CCSD(T)//ωB97X-D3(BJ) run on the gas-phase dissociative ionization e⁻ + ScH(iPr)2 → ScH(iPr)⁺ + iPr + 2 e⁻ (remark: not checked against measurements) finished: 0 K thermochemical threshold energy = 8.50 eV
B2GP-PLYP-D3(BJ)//ωB97X-D3(BJ) run on gas-phase dissociative electron attachment e⁻ + MnCp(CO)2(PF3) → Mn(CO)2(PF3) + Cp⁻ (remark: not checked against measurements; the double hybrid and the other functionals disagree; spin-contaminated) finished: 0 K thermochemical threshold energy = 4.56 eV
B2GP-PLYP-D3(BJ)//ωB97X-D3(BJ) run on gas-phase dissociative ionization e⁻ + Ti(GeH3)(NMe2)3 → Ti(GeH3)(NMe2)2⁺ + NMe2 + 2 e⁻ (remark: not checked against measurements; a ground state's spin is unsure) finished: 0 K thermochemical threshold energy = 9.95 eV
PBE0-D3(BJ)//ωB97X-D3(BJ) run on gas-phase dissociative ionization e⁻ + MnCp(CO)(OH2) → MnCp(OH2) + CO⁺ + 2 e⁻ (remark: not checked against measurements; a ground state's spin is unsure) finished: 0 K thermochemical threshold energy = 15.15 eV
r2SCAN-D4//ωB97X-D3(BJ) run on gas-phase dissociative ionization e⁻ + LaCp2H → LaCpH⁺ + Cp + 2 e⁻ (remark: not checked against measurements) finished: 0 K thermochemical threshold energy = 9.13 eV
PBE0-D3(BJ)//ωB97X-D3(BJ) run on gas-phase dissociative ionization e⁻ + Hf(OMe)4(py) → Hf(OMe)4⁺ + pyridine + 2 e⁻, py: pyridine (remark: not checked against measurements) finished: 0 K thermochemical threshold energy = 9.56 eV
ωB97M-V//ωB97X-D3(BJ) run on gas-phase ion-pair formation e⁻ + Mo(vtms)(CO)5 → Mo(CO)5⁻ + SiMe3(vinyl)⁺ + e⁻, vtms: vinyltrimethylsilane (remark: not checked against measurements) finished: 0 K thermochemical threshold energy = 8.58 eV
ωB97M-V//ωB97X-D3(BJ) run on the gas-phase ion-pair formation e⁻ + SeCl(OSiMe3) → Se(OSiMe3)⁺ + Cl⁻ + e⁻ (remark: not checked against measurements) finished: 0 K thermochemical threshold energy = 7.11 eV